r2SCAN meta-GGA predicts that Zn3In2Se6 (R3) (+2.25% strain along the [11-20] axis, no transverse cell relaxation) has a mean electron effective mass of 0.14 m_e.

PET-MAD-S 1.6 (machine-learned potential) gives ScSe2 (C2/m) a volume of 24.6 Å³/atom.

HSE06 hybrid DFT predicts that PtZn7 (Fm-3m) has a density of states within about 0.2 eV of the Fermi level of 0.182 states/eV per atom.

DFT (PBEsol) gives Mo6PtNi2 (P-3m1) a formation energy of 0.19 eV/atom.